O3 adsorbed on bare MgO(100), coverage 0.71 per nm², intact; RPBE-D3//r2SCAN+rVV10 (remark: the gap nearly closes, so it's sensitive to the cell and method); adsorption energy, negative when adsorption is favourable -0.68 eV
amorphous HfO<sub>2</sub> with 6.7 OH per 100 Å² of surface, reaction MoCl5 → MoCl4* + Cl* at a full inhibitor layer of aniline (bound by aniline + OH* → C6H6N* + H2O; 4.2 per nm²), cell footprint 1.19 nm²; r2SCAN+rVV10 (remark: an unconfirmed saddle; one patch of a glass that a learned potential made); net Bader charge of the reacting Hf atom at the TS 2.66 e; net Bader charge of the reacting O atom at the TS -1.28 e; net Bader charge of the reacting Mo atom at the TS 1.90 e; net Bader charge of the reacting Cl atom at the TS -0.65 e
gaseous GeF2(OH)2, name: difluorodihydroxygermane; ωB97M-V//ωB97X-D3(BJ); cation energy change on optimisation from the neutral molecule's geometry -1.00 eV
a-InGaZnO<sub>4</sub> (cooling rate 270 K/ps), Ga atom (bonded to 4 O; 3.67 Å from the defect) at interstitial H (charge -1; as a hydroxyl; nearest metals Ga at 2.4 Å, In at 2.6 Å, In at 2.6 Å, Zn at 3.0 Å and Ga at 3.2 Å); DFT (r2SCAN) (remark: not checked against measurements; a learned potential made the glass; it may ionize in a larger cell; metals trap two of the electrons, and in HSE06 such forms are almost never as stable as charge +1; includes a lasting rearrangement of the glass; without the cell's charged background, about 0.2 eV higher per unit of positive charge; with the core hole its sign may differ); initial-state ΔBE(Ga 1s) vs. the Ga mean in the defect-free film -0.16 eV; initial-state Ga 1s core-level binding energy shift relative to the same atom in the defect-free structure -0.07 eV
vapor-phase abstraction reaction of MoOF<sub>4</sub> with hydrogen atoms producing MoOF<sub>3</sub> and HF; ωB97M-V//ωB97X-D3(BJ) (remark: this method missed its lab check on transition metals' reaction enthalpies); enthalpy of reaction at 298 K -146.3 kJ/mol; Gibbs free energy of reaction at 100 °C and 1 bar -173.1 kJ/mol; Gibbs free energy of reaction at 200 °C and 1 bar -179.6 kJ/mol; Gibbs free energy of reaction at 300 °C and 1 bar -185.8 kJ/mol; Gibbs free energy of reaction at 400 °C and 1 bar -191.8 kJ/mol
an interstitial O2 molecule in amorphous Ga-Zn oxide (Ga:Zn = 1:1), at a site beside a void where it rests at charge 0 as a triplet O2 molecule, with O bonded to Zn at 2.46 Å, and O bonded to no metal, Fermi level at the conduction band minimum, against O2 gas; HISS (remark: a learned potential made the glass; not checked against measurements, and a related check on crystals missed; without dispersion; one site in one model); charged-state formation energy (q = 0) 0.71 eV; charged-state formation energy (q = -1) -0.41 eV; charged-state formation energy (q = -2) -1.68 eV
Si(100)-(2×1), with one H on each dimer atom, reacted XeF2 (split into Xe (with no bond to the surface) and 2 × F (on Si)), coverage 0.85 per nm²; r2SCAN on r2SCAN+rVV10 geometries (remark: other products may be lower); vacuum-level shift upon adsorption (vs. the adsorbate-free surface) 0.22 eV
hydrogen interstitial defect in amorphous In-Ga-Zn oxide of metal composition In:Ga:Zn = 1:3:2, structure 2, 168 atoms per cell; DD-PBE0 (remark: a learned potential made the glass; not checked against measurements); level depth E<sub>C</sub> − ε(+1/-1) with each charge at its own most stable site (charge -1 limited to the hydride form) -0.14 eV; (+1/-1) charge transition level below the conduction band minimum, between the most stable site of each charge state 0.01 eV
alpha-quartz silica [#154], Ga<sub>Si</sub>-N<sub>O</sub> pair, charge -1, spin 1/2, about C1 symmetry, nucleus: O with 2 Si at 1.61 to 1.63 Å, 2.68 Å from the atom with the most spin; r2SCAN on HSE06 geometries; ¹⁷O C<sub>Q</sub> -4.88 MHz; Voronoi spin population of the atom 0.038 electrons
bare Ru(0001), bis(cyclopentadienyl)ruthenium adsorbed on a full inhibitor layer of butanethiol (bound by BuSH → C4H9S* + ½ H2; 5.7 per nm²), less one molecule per cell,, 1.57 nm² cell; transition-state theory on r2SCAN+rVV10 (remark: not checked against measurements; with estimated vibrations); Arrhenius parameter E<sub>a</sub> of molecular desorption at 250 °C 0.46 eV; log10 of the pre-exponential for desorption of the adsorbed molecule without reaction, in s⁻¹, at 250 °C 16.3; common logarithm of k<sub>des</sub> in s⁻¹ for the molecularly adsorbed species leaving intact at 150 °C 10.8; common logarithm of k<sub>des</sub> in s⁻¹ for the molecularly adsorbed species leaving intact at 250 °C 11.8; common logarithm of k<sub>des</sub> in s⁻¹ for the molecularly adsorbed species leaving intact at 350 °C 12.5
gaseous V(vinyl)Cl3, name: trichloro(vinyl)vanadium; ωB97M-V//ωB97X-D3(BJ); cation relaxation energy (E<sub>rearranged</sub> − E<sub>neutral</sub> geometry) -0.79 eV; energy change on structural relaxation of the anion after vertical electron attachment -0.49 eV
bare GaN (10-10) substrate, Cl atom (in ClMoO2; bonded to Mo, and to Ga of the surface) of the adsorbed product of the step MoO2Cl2 → MoO2Cl* + Cl*, surface coverage 1.01 nm⁻²; PBEsol ΔSCF on r2SCAN+rVV10 geometries (remark: its lab check passed, but had no case like this; the product may have lower forms); Cl 2p3/2 binding energy (referenced to the vacuum level of the adsorbate-free surface, calibrated to one measured line) 204.05 eV
Ti<sub>5</sub>Si<sub>3</sub> (pentatitanium trisilicide) [#193], Ti<sub>i</sub>; r2SCAN + transition-state theory with r2SCAN vibrations (remark: this method missed its lab check on diffusion in compounds; its lowest form is Ti on Si's site plus Si interstitial; uses lower magnetic states in which it wasn't relaxed); log10(D<sub>defect</sub>,c / cm² s⁻¹) at 300 °C -7.2
CCCCC* formation from the C5* ring on Mo(110), ring-C5: a ring of bare carbon atoms; optB88-vdW//rev-vdW-DF2 (remark: the same calculation in rev-vdW-DF2 missed its lab check); activation energy from the adsorbed reactant 0.36 eV
shorted metal-ferroelectric-metal structure of Pca2_1 Hf<sub>0.5</sub>Zr<sub>0.5</sub>O<sub>2</sub>(001) with Mo(110) as top and bottom electrodes, 8 cation planes thick, ordered alloy, bcc Mo strained to fit the film, abrupt single-domain model, polarization counted from cubic fluorite, with 1/2 O added for each outermost cation at its top interface, polarized away from the top interface, planes counted from the interface that the polarization points away from; r2SCAN+rVV10 (remark: not checked against measurements); avg. cation Bader charge, cation plane no. 7 2.66 e; avg. cation Bader charge, cation plane no. 8 2.26 e
sp²-bonded a-BN, reaction B-N + H2 → B-H + H-N of one molecule with one B-N bond, one typical site with d(B–N) = 1.44 Å, CN(attacked B) = 3 N, CN(leaving N) = 3 B, ∠B–N–B = 110° and 119° to this bond, evaluated in the reactant complex; r2SCAN+rVV10 (remark: the glass is a bond-switching model); QTAIM charge of the attacked B center 2.25 e; Bader charge on the leaving N atom -2.26 e; net atomic charge of the molecule's attacking H from Bader analysis 0.03 e; partial charge (Bader) on the transferred H -0.04 e
Au<sub>2</sub>Be [#139]; PBEsol + Boltzmann transport (remark: the same calculation in r2SCAN missed its lab check); ρ<sub>a</sub>(295 K), phonon-limited 6.72 μΩ·cm; ρ<sub>c</sub>(295 K), phonon-limited 6.87 μΩ·cm; average electrical resistivity over crystal directions at 295 K, phonon scattering only 6.77 μΩ·cm
Si–N bond-breaking reaction between H<sub>2</sub>SO<sub>4</sub> and Si(OH)<sub>3</sub>-NH<sub>2</sub> (silicon nitride in the cluster approximation) under aqueous conditions, with 3 extra water molecules treated explicitly, 1 mol L⁻¹ preassembled etchant, via an associative pathway; B3LYP-D4/C-PCM (remark: this method missed its lab check; ωB97M-V's Si-N barriers are far below those from measured etch rates); Gibbs free energy rise ΔG (25 °C, between the two barrier-defining points of ωB97M-V) 19.0 kJ/mol
amorphous In-Ga-O with In:Ga = 1:1, O atom (bonded to 1 In and 2 Ga; 3.25 Å from the defect) at an O vacancy (charge 0; the missing O was bonded to 3 In; nearest metals In at 1.8 Å, In at 2.0 Å, In at 2.0 Å, Ga at 3.2 Å and In at 3.6 Å); LAK on r2SCAN geometries (remark: such values missed their lab check; a learned potential made the glass); ¹⁷O quadrupolar coupling constant C_Q 6.31 MHz
aqueous [NbOF(OH)3(H2O)]⁻, distorted octahedral, singlet; B3LYP-D4/C-PCM with no outer waters; highest harmonic frequency 3839 cm^-1
clean (100) surface of TiN, 1,3-dimethylimidazol-2-ylidene adsorbed, cell footprint 1.16 nm²; transition-state theory on r2SCAN+rVV10 (remark: not checked against measurements); Arrhenius parameter E<sub>a</sub> of molecular desorption at 250 °C 1.47 eV; log10 of the pre-exponential for desorption of the adsorbed molecule without reaction, in s⁻¹, at 250 °C 17.7; common logarithm of k<sub>des</sub> in s⁻¹ for the molecularly adsorbed species leaving intact at 150 °C 0.2; common logarithm of k<sub>des</sub> in s⁻¹ for the molecularly adsorbed species leaving intact at 250 °C 3.6; common logarithm of k<sub>des</sub> in s⁻¹ for the molecularly adsorbed species leaving intact at 350 °C 5.8; common logarithm of k<sub>des</sub> in s⁻¹ for the molecularly adsorbed species leaving intact at 450 °C 7.4
electron-attachment-induced fragmentation of vapor-phase SiHF into SiF⁻ and neutral H; ωB97M-V//ωB97X-D3(BJ) (remark: not checked against measurements); thermochemical threshold at 0 K 2.44 eV
gas-phase reaction MoO2I2 → MoO2I + I; PBE0-D3(BJ); bond dissociation enthalpy at 298 K 281.4 kJ/mol; entropy of reaction at 298 K and 1 bar 147 J/(mol K)
anatase-type TiO<sub>2</sub> doped with 1 Ti-site Y and 1 O-site F per 8 formula units, lowest-energy config. found, stress σ = 0, s.g. P1, ideal anatase axes a ≤ b; DFT-PBEsol (remark: the same calculation in PBEsol on the r2SCAN+rVV10 structure missed its lab check; functionals give different space groups); optical dielectric constant along the a axis 5.75; ion-clamped dielectric constant along b 6.23; optical permittivity ε<sub>∞</sub> along c 5.65
zinc blende gallium phosphide, H<sub>i</sub>, charge 0, spin 1/2, about C3v symmetry, nucleus: Ga with 4 P at 2.35 to 2.38 Å and 1 H at 2.53 Å, 3.9 Å from the atom with the most spin, mean of 3 alike; hybrid DFT (HSE06) (remark: this charge is never the stable one); Voronoi spin population of the atom 0.033 electrons; spin-up minus spin-down s occupation in the atom's PAW sphere 0.015 electrons; local p-channel spin population (PAW-sphere projection) 0.019 electrons; integrated d spin density inside the atomic PAW sphere 0.002 electrons
Sn-doped monoclinic HfO<sub>2</sub> (P21/c) with 37.5% of cation sites substituted, stress-free, Hf<sub>20</sub>Sn<sub>12</sub>O<sub>64</sub> SQS supercell, one configuration; DFT-PBEsol (remark: the monoclinic phase is strongly distorted); ε<sub>r</sub>^S (static, mean) 20.2; smallest eigenvalue of the static ε<sub>r</sub> tensor at zero strain change 14.8; median principal value of the static relative permittivity tensor, constant strain 19.7; largest principal static dielectric constant at fixed strain 26.0
bulk Co [P63/mmc], etch reaction Co(s) + CO(g) → Co(CO)(g); RPBE//r2SCAN+rVV10 (remark: only r2SCAN+rVV10 has a lab check's verdict); overall energy of reaction per atom etched 2.51 eV
added Sn atom in a-AlN, charge state +1, averaged over cells; DFT (r2SCAN) (remark: not checked against measurements; a learned potential made the glass; charge or spin leaves the guest in some cells); diffusion barrier for 10 Å of travel starting at the global-minimum site 4.60 eV
W (tungsten) [#223], O interstitial migration, O<sub>2</sub> atmosphere at 1 bar, treated as a dilute solid solution with no compound precipitation; PBEsol + harmonic transition-state theory on rescaled r2SCAN geometries and vibrations (remark: the same calculation in r2SCAN missed its lab check on diffusivities; beyond the dilute limit, so only a formal value); log10 P (permeability in atoms/m/s, T = 100 °C) 8.4; log10 P (permeability in atoms/m/s, T = 400 °C) 12.4
amorphous In-Ga-Zn-O (In:Ga:Zn = 4:2:3), Ga atom (with a share of the trapped electrons; neighbours O at 1.89, 1.92 and 1.92 Å; nearest metal Zn at 2.53 Å; 1.62 Å from the defect) at an O vacancy (charge 0; the missing O was bonded to 1 In, 1 Ga and 1 Zn; nearest metals Ga at 1.6 Å, Zn at 1.7 Å, In at 2.3 Å, In at 3.0 Å and Zn at 3.1 Å); DFT (r2SCAN) (remark: not checked against measurements; a learned potential made the glass; with the core hole its sign may differ); initial-state ΔBE(Ga 1s) vs. the Ga mean in the defect-free film 0.04 eV; initial-state Ga 1s core-level binding energy shift relative to the same atom in the defect-free structure 0.16 eV
gas-phase reaction TaPhF4 → TaF4 + Ph; ωB97M(2)//PBE0-D3(BJ) (remark: not checked against measurements); bond dissociation enthalpy at 298 K 345.2 kJ/mol
SiMe3(NMe2) adsorbed on hydroxylated wurtzite ZnO(0001), with 5.6 bridging OH per nm², not dissociated, surface concentration 0.92E14 cm-2; r2SCAN+rVV10 (remark: the slab has an unscreened polarization field; a bond of the surface opens); shortest N-Zn bond length between adsorbate and surface 2.22 Å; largest Si-N bond length change, adsorbed minus free molecule 0.069 Å; largest C-N bond length change, adsorbed minus free molecule 0.041 Å; largest Si-C bond length change, adsorbed minus free molecule -0.015 Å